{"formula": "a-SiO₂ slab with 4.1 surface OH per nm²", "case": "reaction O-H* + MoCl5 → O-MoCl4* + HCl at a full inhibitor layer of pinacolborane (bound by HBpin + H* → BC6H12O2* + H2; 2.8 per nm²), surface cell area 1.45 nm²", "xc": "r2SCAN+rVV10", "remark": "one patch of a glass that a learned potential made; the reference layer relaxed to a lower form; the slab has a lower form", "reacting H-Cl distance at the transition state [Å]": 1.38, "reacting Mo-O distance at the transition state [Å]": 2.02, "reacting O-H distance at the transition state [Å]": 1.49, "reacting Mo-Cl distance at the transition state [Å]": 2.68}
{"formula": "hydroxylated monoclinic ZrO₂ (-111) surface with a bridging OH density of 4.5 nm⁻²", "case": "reaction [C4H8O]H* + HfCl4 → [C4H8O]HfCl3* + HCl at a full inhibitor layer of butanal (bound by butanal + H* → C4H9O*; 3.0 per nm²), less one molecule per cell,, surface cell area 1.33 nm²", "xc": "r2SCAN+rVV10", "remark": "an unconfirmed saddle", "reacting H-Cl distance at the transition state [Å]": 1.29, "reacting Hf-O distance at the transition state [Å]": 2.03, "reacting O-H distance at the transition state [Å]": 2.12, "reacting Hf-Cl distance at the transition state [Å]": 4.15}
{"formula": "a-TiO₂ slab with 4.1 surface OH per nm²", "case": "reaction O-H* + HfCl4 → O-HfCl3* + HCl at a full inhibitor layer of 3-hexyne (bound by hexyne + H* → C6H11*; 2.7 per nm²), less one molecule per cell,, surface cell area 1.46 nm²", "xc": "r2SCAN+rVV10", "remark": "an unconfirmed saddle; one patch of a glass that a learned potential made", "reacting H-Cl distance at the transition state [Å]": 1.45, "reacting Hf-O distance at the transition state [Å]": 2.12, "reacting O-H distance at the transition state [Å]": 1.34, "reacting Hf-Cl distance at the transition state [Å]": 2.77}
{"formula": "a-Al₂O₃ slab with 7.2 surface OH per nm²", "case": "reaction O-H* + MoCl5 → O-MoCl4* + HCl at a full inhibitor layer of CF3COOH (bound by CF3COOH + OH* → C2O2F3* + H2O; 3.6 per nm²), surface cell area 1.11 nm²", "xc": "r2SCAN+rVV10", "remark": "one patch of a glass that a learned potential made; the slab has a lower form", "reacting H-Cl distance at the transition state [Å]": 1.47, "reacting Mo-O distance at the transition state [Å]": 2.01, "reacting O-H distance at the transition state [Å]": 1.36, "reacting Mo-Cl distance at the transition state [Å]": 2.69}